reaction of Ta(CH3)(OH)2Cl2 with H2O to form Ta(OH)3Cl2 and CH4 in the gas phase by CCSD(T)//ωB97X-D3(BJ) (remark: the same calculation in ωB97M-V missed its lab check on transition metals' reaction enthalpies) → ΔH_rxn at 298 K -140.3 kJ/mol
As2Se3 with an amorphous structure, reaction Se-Se + H2O → Se-OH + H-Se of one molecule with one Se-Se bond, at one 2.36 Å bond picked for a low product, with the attacked Se bonded to 1 Se and 1 As, and the leaving Se to 1 Se and 1 As at an angle of 108° to the bond, in the product by r2SCAN+rVV10 (remark: a learned potential made the glass) → Se···Se separation between the attacked centre and the departing atom 2.87 Å, Se···O separation of the attacked centre and the guest molecule's O 1.88 Å, O(molecule)–H(transferred) distance 5.01 Å, distance between the leaving Se and the transferred H 1.48 Å
Si vacancy near the SiO2/Si0.75Ge0.25(110) interface (Si0.75Ge0.25 strained to Si), Si0.75Ge0.25 side of interface 2, d = 2.6 Å, NN = 2 Ge + 2 Si by HSE06 (remark: one site in one model; this method missed its lab check) → vertical charge transition level above the Si0.75Ge0.25 VBM (charge -1 → -2) 1.07 eV, Franck-Condon relaxation energy in charge state -2 after the vertical transition from -1 0.22 eV, vertical charge transition level above the Si0.75Ge0.25 VBM (charge -2 → -1) 0.66 eV, Franck-Condon relaxation energy in charge state -1 after the vertical transition from -2 0.19 eV, mass-weighted distortion ΔQ (-1/-2) 2.8 amu^½ Å
a-InZnO (In:Zn = 5:1), O atom (bonded to 3 In and 1 Zn; 2.68 Å from the defect) at interstitial H (charge +1; as a hydroxyl; nearest metals Zn at 2.5 Å, In at 2.6 Å, In at 2.7 Å, In at 2.9 Å and In at 3.1 Å) by LAK on r2SCAN geometries (remark: such values missed their lab check; a learned potential made the glass) → electric quadrupole coupling constant C_Q of the O-17 nucleus -1.15 MHz